Simulation summary

V4BiAgO12 [P-1]
functional: DFT-r2SCAN
remark: doubtful: it includes the strain energy of another functional's geometry
formation energy: -2.14 eV per atom